Calculated properties

## gas-phase dissociative ionization e⁻ + HfF4(OMe2) → HfF4 + Me2O⁺ + 2 e⁻
ωB97M-V//ωB97X-D3(BJ) results
remark: not checked against measurements
thermochemical onset at 0 K: 10.66 eV

## dissociative electron capture by gaseous WOBr₃ to give WBr₃ + O⁻
PBE0-D3(BJ)//ωB97X-D3(BJ) results
remark: not checked against measurements
thermochemical onset at 0 K: 5.52 eV

## dissociative electron capture by gaseous SnCl₄(NH₃) to give SnCl₃(NH₃) + Cl⁻
PBE0-D3(BJ)//ωB97X-D3(BJ) results
remark: not checked against measurements
thermochemical onset at 0 K: -0.20 eV

## H⁻ + PH(OH)⁺ ion-pair channel of gas-phase PH₂(OH) under electron impact
B2GP-PLYP-D3(BJ)//ωB97X-D3(BJ) results
remark: not checked against measurements
thermochemical onset at 0 K: 10.95 eV

## electron-attachment-induced CH₃ loss from gas-phase CH₃CHFCH₃ giving CH₃CHF⁻, parent molecule: 2-fluoropropane
ωB97M-V//ωB97X-D3(BJ) results
remark: not checked against measurements
thermochemical onset at 0 K: 3.81 eV

## gas-phase dissociative electron attachment e⁻ + BH2(tBu) → BH(tBu) + H⁻
r2SCAN-D4//ωB97X-D3(BJ) results
remark: not checked against measurements
thermochemical onset at 0 K: 3.57 eV

## gas-phase electron-impact dissociative ionization VO(OH)₃ + e⁻ → OH⁺ + VO(OH)₂ + 2e⁻
PBE0-D3(BJ)//ωB97X-D3(BJ) results
remark: not checked against measurements
thermochemical onset at 0 K: 16.86 eV

## gas-phase DEA reaction InHF₂ + e⁻ → InF₂⁻ + H
CCSD(T)//ωB97X-D3(BJ) results
remark: not checked against measurements
thermochemical onset at 0 K: -0.27 eV

## gas-phase ion-pair formation e⁻ + SiH3(tBu) → SiH2(tBu)⁺ + H⁻ + e⁻
CCSD(T)//ωB97X-D3(BJ) results
remark: not checked against measurements
thermochemical onset at 0 K: 10.12 eV

## dissociative electron attachment to gas-phase CH₃CHFCH₃ giving CH₃CHFCH₂⁻ (a weakly bound complex of fragments) + H, parent molecule: 2-fluoropropane
CCSD(T)//ωB97X-D3(BJ) results
remark: not checked against measurements
thermochemical onset at 0 K: 2.54 eV

## gas-phase dissociative electron attachment e⁻ + MoCp(CO) → MoCp⁻ + CO
ωB97M-V//ωB97X-D3(BJ) results
remark: not checked against measurements; a ground state's spin is unsure
thermochemical onset at 0 K: 1.09 eV

## gas-phase dissociative ionization e⁻ + ZrCl3(StBu) → ZrCl2(StBu)⁺ + Cl + 2 e⁻
ωB97M-V//ωB97X-D3(BJ) results
remark: not checked against measurements
thermochemical onset at 0 K: 11.58 eV

## gas-phase dissociative electron attachment e⁻ + Ti(NH2)(NMe2) → Ti(NMe2)⁻ + NH2
ωB97M-V//ωB97X-D3(BJ) results
remark: not checked against measurements; a structure keeps a stray imaginary mode
thermochemical onset at 0 K: 3.28 eV

## gas-phase electron-impact dissociative ionization HfCl₂I + e⁻ → Cl⁺ + HfClI + 2e⁻
CCSD(T)//ωB97X-D3(BJ) results
remark: not checked against measurements
thermochemical onset at 0 K: 18.03 eV

## gas-phase electron-impact dissociative ionization CCl₂BrI + e⁻ → Br⁺ + CCl₂I + 2e⁻
r2SCAN-D4//ωB97X-D3(BJ) results
thermochemical onset at 0 K: 13.86 eV

## the gas-phase dissociative electron attachment e⁻ + CuCl(PMe3) → Cu(PMe3)⁻ (as loosely held pieces) + Cl
B2GP-PLYP-D3(BJ)//ωB97X-D3(BJ) results
remark: not checked against measurements
thermochemical onset at 0 K: 4.76 eV